Task: estimate the r2SCAN+rVV10 result for the reaction O-Mo(NtBu)2(NMe2)* + H2O → O-Mo(NtBu)2(OH)* + HNMe2 (co-reactant's ligand exchange; following O-H* + Mo(NtBu)2(NMe2)2 → O-Mo(NtBu)2(NMe2)* + HNMe2; the grafted Mo is bonded to one O of the surface) on α-cristobalite SiO2(101) with 4.9 single silanols per nm² (1.63 nm² cell).
Answer: bond distance of the new Mo-O bond in the product state 2.01 Å and bond distance of the new H-O bond in the product state 0.96 Å

Task: estimate the r2SCAN+rVV10 result for the reaction O-H* + MoO2Cl2 → O-MoO2Cl* + HCl on HfO2(-111) (monoclinic, hydroxylated, terminal OH 2.3/nm², bridging OH 2.3/nm²) (in-plane cell area 1.31 nm²).
Answer: product-state length of the newly formed Mo–O bond 1.76 Å

Q: What does r2SCAN+rVV10 give for the reaction O-H* + Mo(NMe2)4 → O-Mo(NMe2)3* + HNMe2 (Mo(NMe2)4 = tetrakis(dimethylamido)molybdenum) on amorphous Al2O3 surface bearing 7.2 OH groups per nm² (in-plane cell area 1.11 nm²) (remark: one patch of a glass that a learned potential made; the slab has a lower form)?
A: The product-state length of the newly formed Mo–O bond is 1.92 Å.

Q: What does r2SCAN+rVV10 give for the reaction MoO2Br2 → MoO2Br* + Br* (with one of the surface's OH pulled off it and onto the Mo) on Cu2O(100) with 5.6 bridging OH per nm² (a model of copper's native oxide) (1.43 nm² cell)?
A: The product-state length of the newly formed Mo–O bond is 1.87 Å and the product-state length of the newly formed Br–Cu bond is 2.30 Å.

Task: estimate the r2SCAN+rVV10 result for the reaction O-H* + Mo(NMe2)4 → O-Mo(NMe2)3* + HNMe2 (Mo(NMe2)4 = tetrakis(dimethylamido)molybdenum) on amorphous TiO2 surface bearing 4.1 OH groups per nm² (in-plane cell area 1.46 nm²) (remark: one patch of a glass that a learned potential made).
Answer: product-state length of the newly formed Mo–O bond 1.86 Å